First-principles data

Within DFT (r2SCAN), the (01-12) surface of Mn3Al5N8 (P3m1) is found to have a surface energy of 1.98 J/m². The (11-21) surface of Na12Sr2Ca(CN2)9 (P-3m1) was studied in DFT (r2SCAN), where its surface energy equals 0.73 J/m². ordered GaSb<sub>0.5</sub>As<sub>0.5</sub>(110) (Pmn2<sub>1</sub>, no. 31) was studied in r2SCAN+rVV10, where its surface energy equals 0.60 J/m². Sr<sub>3</sub>In<sub>4</sub>Ga<sub>2</sub>As<sub>6</sub>(10-10) (P6<sub>3</sub>mc, no. 186) was studied in DFT (r2SCAN), where its surface energy equals 0.64 J/m². Ag<sub>2</sub>AuTaTe<sub>4</sub>(100) (P-42m, no. 111) was studied in r2SCAN+rVV10 (remark: may be polar), where its surface energy equals 0.50 J/m². Within r2SCAN+rVV10, the (110) surface of BaBiO3 (Pm-3m) is found to have a surface energy of 0.68 J/m². Within DFT (r2SCAN), the (001) surface of HfZrRuPtSb2 (Pmm2) (remark: may be polar) is found to have a surface energy of 1.77 J/m². Within r2SCAN+rVV10, Ti<sub>3</sub>Ru<sub>3</sub>SiP<sub>2</sub>(11-21) (P-62m, no. 189) is found to have a surface energy of 2.15 J/m². ordered Mg<sub>0.5</sub>Hg<sub>0.5</sub>SiAs<sub>2</sub>(100) (I-4, no. 82) was studied in DFT (r2SCAN), where its surface energy equals 0.82 J/m². The (010) surface of HfB2O5 (P21/c) was studied in DFT (r2SCAN), where its surface energy equals 1.26 J/m². Mg<sub>3</sub>Ni<sub>20</sub>B<sub>6</sub>(111) (Fm-3m, no. 225) (NM calculation) was studied in DFT (r2SCAN), where its surface energy equals 2.23 J/m². Within r2SCAN+rVV10, a (001)-oriented surface of Ag<sub>2</sub>HgBr<sub>4</sub> (silver tetrabromomercurate(II)) (Cmmm, no. 65) is found to have a surface energy of 0.32 J/m². ordered CuMgHg<sub>1.5</sub>Cd<sub>0.5</sub>GaTe<sub>5</sub>(110) (C2, no. 5) was studied in r2SCAN+rVV10, where its surface energy equals 0.50 J/m². K<sub>2</sub>Cu<sub>3</sub>Se<sub>3</sub>(10-12) (P6<sub>3</sub>/mcm, no. 193) was studied in r2SCAN+rVV10, where its surface energy equals 0.35 J/m². The (101) surface of P4S6 (P21/c) was studied in r2SCAN+rVV10, where its surface energy equals 0.16 J/m². Within DFT (r2SCAN), Sc<sub>2</sub>SnO<sub>4</sub>(100) (Pnma, no. 62) is found to have a surface energy of 0.41 J/m². Within DFT (r2SCAN), Sr<sub>4</sub>Hf<sub>3</sub>Si(BO<sub>3</sub>)<sub>8</sub>(11-23) (R-3, no. 148) is found to have a surface energy of 1.01 J/m². Within r2SCAN+rVV10, the (021) surface of Sr14Ge11N6 (Pmmn) is found to have a surface energy of 1.02 J/m². Within DFT (r2SCAN), the (112) surface of GdYH2O2 (I-42d) (remark: may be polar) is found to have a surface energy of 1.14 J/m². ordered CdSe<sub>0.5</sub>S<sub>0.5</sub>(01-18) (R3m, no. 160) was studied in DFT (r2SCAN), where its surface energy equals 0.40 J/m². Within DFT (r2SCAN), CuAu-ordered copper aluminium disulphide(112) is found to have a surface energy of 0.63 J/m². The (102) surface of ThSnN (P4/nmm) was studied in r2SCAN+rVV10, where its surface energy equals 1.07 J/m². Within DFT (PBEsol), LiNiRhSb(113) (P4/nmm, no. 129) (NM calculation) is found to have a surface energy of 1.30 J/m². Within DFT (r2SCAN), the (0001) surface of Li10Au3Ge3Te2 (R3m) is found to have a surface energy of 0.21 J/m². The (100) surface of CuAl5O8 (F-43m) was studied in DFT (r2SCAN) (remark: may be polar), where its surface energy equals 1.19 J/m². Within DFT (r2SCAN), the (010) surface of RbIrTaO6 (Imm2) (remark: perhaps lowered by a distortion) is found to have a surface energy of 1.06 J/m². Within DFT (r2SCAN), Pb<sub>2</sub>FeOsO<sub>6</sub>(2-1-13) (R3, no. 146) is found to have a surface energy of 0.82 J/m². K<sub>2</sub>CuCdSiAs<sub>3</sub>(010) (Pm, no. 6) was studied in r2SCAN+rVV10, where its surface energy equals 0.34 J/m². WB<sub>2</sub>S<sub>4</sub>(01-18) (R3m, no. 160) was studied in r2SCAN+rVV10 (remark: may be polar), where its surface energy equals 1.01 J/m². The (10-17) surface of Bi4Te3S3 (R3m) was studied in r2SCAN+rVV10, where its surface energy equals 0.50 J/m². The (11-26) surface of YHfTaB6 (P6mm) was studied in DFT (r2SCAN), where its surface energy equals 2.73 J/m². Within DFT (r2SCAN), the (102) surface of BaSr2BiF4 (P4/mmm) is found to have a surface energy of 0.46 J/m².